{"compound": "L12 GaPt3", "system": "under uniaxial strain of -1.5% in the [111] direction", "method": "PET-OMat-S (machine-learned potential)", "strain energy E_s [meV per atom]": 2.544, "applied uniaxial stress (σ > 0 for tension) [GPa]": -3.595}